Calculated properties

MS-PBEl run on cubic ZrNi4Cu (F-43m, #216) finished: average DOS within approximately ±0.4 eV of the Fermi level = 0.635 states/eV per atom